rhombohedral CsNa2Sb (space group R3m, #160) / DFT-HSE06 / theoretical band gap: 0.66 eV
orthorhombic Hf3Zr2TiCu6 (space group Cmm2, #35), on the lattice of Hf3Zr2TiAg6 / DFT-r2SCAN / theoretical band gap: 0.00 eV